## NiCo$_2$Si$_6$ (P$\bar{3}$m1, trigonal), neutral cobalt-on-nickel antisite (CoNi), 36-atom supercell
PBEsol results
mean outward relaxation of the nearest neighbours around the defect: -0.028 Å
maximum host-atom displacement Δr$_{max}$: 0.031 Å

## BiSb$_3$Te$_6$ (Cm, monoclinic), neutral tellurium vacancy (VTe) (site 1 of 6), 30-atom supercell
PBE+D3(BJ) results
mean outward relaxation of the nearest neighbours around the defect: -0.148 Å
maximum host-atom displacement Δr$_{max}$: 0.182 Å

## La$_2$O$_2$Se (C2/m, monoclinic), neutral lanthanum vacancy (VLa), +1% biaxial strain in the (10$\bar{1}$0) plane, 30-atom supercell
PBEsol results
mean outward relaxation of the nearest neighbours around the defect: 0.347 Å
maximum host-atom displacement Δr$_{max}$: 0.408 Å

## InGa2Bi3 (P3m1), neutral Bi-on-Ga antisite (site 2 of 2), 24-atom cell
PBE results
mean outward relaxation of the nearest neighbours around the defect: 0.265 Å
maximum host-atom displacement Δr$_{max}$: 0.300 Å

## GeSi2N4 (Cc), neutral N vacancy (site 1 of 4), 28-atom cell
PBE results
mean outward relaxation of the nearest neighbours around the defect: -0.072 Å
maximum host-atom displacement Δr$_{max}$: 0.349 Å

## ordered InSe$_{0.5}$S$_{0.5}$ (R3m, rhombohedral), neutral indium vacancy (VIn) (next to 1 In and 3 Se), 28-atom supercell
PBE+D3(BJ) results
mean outward relaxation of the nearest neighbours around the defect: -0.797 Å
maximum host-atom displacement Δr$_{max}$: 1.233 Å

## Zn$_2$CdMgO$_4$ (Pm, monoclinic), neutral magnesium vacancy (VMg), 32-atom supercell
PBEsol results
mean outward relaxation of the nearest neighbours around the defect: 0.418 Å
maximum host-atom displacement Δr$_{max}$: 0.838 Å

## W2S3Te (P3m1), neutral S vacancy (site 3 of 3), 24-atom cell
PBE+D3(BJ) results
mean outward relaxation of the nearest neighbours around the defect: -0.036 Å
maximum host-atom displacement Δr$_{max}$: 0.038 Å

## Sn2CSi5 (Cmm2), neutral Si vacancy (site 1 of 3), 32-atom cell
PBEsol results
mean outward relaxation of the nearest neighbours around the defect: -0.312 Å
maximum host-atom displacement Δr$_{max}$: 0.555 Å

## BiSc2InN4 (P4/mmm), neutral Bi vacancy, 32-atom cell
PBEsol results
mean outward relaxation of the nearest neighbours around the defect: 0.046 Å
maximum host-atom displacement Δr$_{max}$: 0.117 Å

## ordered Sn$_{0.1}$Si$_{0.4}$Ge$_{0.5}$ (Cm, monoclinic), neutral germanium vacancy (VGe) (site 2 of 5), 30-atom supercell
PBEsol results
mean outward relaxation of the nearest neighbours around the defect: -0.613 Å
maximum host-atom displacement Δr$_{max}$: 2.059 Å

## BaSr2Ti3O9 (P-3m1), neutral Ti vacancy (site 1 of 2), 30-atom cell
r2SCAN results
mean outward relaxation of the nearest neighbours around the defect: 0.179 Å
maximum host-atom displacement Δr$_{max}$: 0.229 Å

## B2PN (P-4m2), neutral P vacancy, 32-atom cell
r2SCAN results
mean outward relaxation of the nearest neighbours around the defect: -0.259 Å
maximum host-atom displacement Δr$_{max}$: 0.427 Å

## TiZrPb$_2$O$_6$ (Pmm2, orthorhombic), neutral oxygen vacancy (VO) (next to 2 Zr), 30-atom supercell
PBEsol results
mean outward relaxation of the nearest neighbours around the defect: 0.024 Å
maximum host-atom displacement Δr$_{max}$: 0.154 Å

## Pb2TiSnO6 (Amm2), neutral Sn-on-Pb antisite, 30-atom cell
PBE results
mean outward relaxation of the nearest neighbours around the defect: 0.009 Å
maximum host-atom displacement Δr$_{max}$: 0.178 Å

## ordered ZrS$_{1.5}$Se$_{0.5}$ (P3m1, trigonal), neutral sulfur vacancy (VS) (site 2 of 3), 24-atom supercell
PBE+D3(BJ) results
mean outward relaxation of the nearest neighbours around the defect: 0.075 Å
maximum host-atom displacement Δr$_{max}$: 0.079 Å

## SnGe3SSe3 (R3m), neutral Se vacancy (site 2 of 3), 32-atom cell
r2SCAN results
mean outward relaxation of the nearest neighbours around the defect: -0.134 Å
maximum host-atom displacement Δr$_{max}$: 0.321 Å

## Ga3Al2P5 (Cm), neutral Ga-on-Al antisite (site 1 of 2), 30-atom cell
PBEsol results
mean outward relaxation of the nearest neighbours around the defect: -0.005 Å
maximum host-atom displacement Δr$_{max}$: 0.007 Å

## GaCuO$_2$ (Pna2$_1$, orthorhombic), neutral gallium vacancy (VGa), 32-atom supercell
PBEsol results
mean outward relaxation of the nearest neighbours around the defect: 0.490 Å
maximum host-atom displacement Δr$_{max}$: 1.177 Å

## Y$_2$LiNaSe$_4$ (C2/m, monoclinic), neutral lithium vacancy (VLi), 32-atom supercell
PBEsol results
mean outward relaxation of the nearest neighbours around the defect: 0.043 Å
maximum host-atom displacement Δr$_{max}$: 0.061 Å

## stishovite (SiO$_2$), neutral oxygen vacancy (VO), 24-atom supercell
PBEsol results
mean outward relaxation of the nearest neighbours around the defect: -0.048 Å
maximum host-atom displacement Δr$_{max}$: 0.079 Å

## Mn$_3$Zn$_2$O$_8$ (P6$_3$mc, hexagonal), neutral oxygen vacancy (VO) (next to 3 Mn and 1 Zn), 26-atom supercell
PBE results
mean outward relaxation of the nearest neighbours around the defect: 0.169 Å
maximum host-atom displacement Δr$_{max}$: 0.492 Å

## ordered Ge$_{0.75}$Si$_{0.25}$ (Cm, monoclinic), neutral germanium vacancy (VGe) (site 3 of 9), 36-atom supercell
PBE results
mean outward relaxation of the nearest neighbours around the defect: -0.210 Å
maximum host-atom displacement Δr$_{max}$: 0.366 Å

## ordered NbSe$_{1.75}$Te$_{0.25}$ (P3m1, trigonal), neutral selenium vacancy (VSe) (site 2 of 7), 36-atom supercell
PBE+D3(BJ) results
mean outward relaxation of the nearest neighbours around the defect: 0.232 Å
maximum host-atom displacement Δr$_{max}$: 0.546 Å

## Al4P3Sb (Amm2), neutral P vacancy (site 1 of 2), 32-atom cell
r2SCAN results
mean outward relaxation of the nearest neighbours around the defect: -0.059 Å
maximum host-atom displacement Δr$_{max}$: 0.794 Å

## monoclinic ordered W$_{0.5}$Mo$_{0.5}$PAs (Cm), neutral Mo monovacancy (V$_\text{Mo}$), 36-atom simulation cell
PBEsol results
mean outward relaxation of the nearest neighbours around the defect: -0.047 Å
maximum host-atom displacement Δr$_{max}$: 0.124 Å

## KNbO3 (P4mm), neutral K vacancy, 30-atom cell
r2SCAN results
mean outward relaxation of the nearest neighbours around the defect: 0.029 Å
maximum host-atom displacement Δr$_{max}$: 0.055 Å

## Fe2PtNi (Cmmm), neutral Pt vacancy, 32-atom cell
r2SCAN results
mean outward relaxation of the nearest neighbours around the defect: -0.055 Å
maximum host-atom displacement Δr$_{max}$: 0.101 Å

## rhombohedral Al4C3 (R-3m), neutral C vacancy (5-fold site), under +1.5% of biaxial strain in the (0001) plane, 49-atom cell
PBEsol results
mean outward relaxation of the nearest neighbours around the defect: 0.015 Å
maximum host-atom displacement Δr$_{max}$: 0.206 Å

## ordered InSb$_{0.5}$As$_{0.5}$ (P$\bar{4}$m2, tetragonal), neutral indium-on-antimony antisite (InSb), +2% biaxial strain in the (001) plane, 32-atom supercell
PBE results
mean outward relaxation of the nearest neighbours around the defect: -0.016 Å
maximum host-atom displacement Δr$_{max}$: 0.083 Å

## CuInSSe (Pmm2), neutral In vacancy, 32-atom cell
PBEsol results
mean outward relaxation of the nearest neighbours around the defect: -0.161 Å
maximum host-atom displacement Δr$_{max}$: 0.290 Å

## SnSi$_3$C$_2$Ge$_2$ (P3m1, trigonal), neutral germanium-on-tin antisite (GeSn), 32-atom supercell
PBEsol results
mean outward relaxation of the nearest neighbours around the defect: -0.135 Å
maximum host-atom displacement Δr$_{max}$: 0.143 Å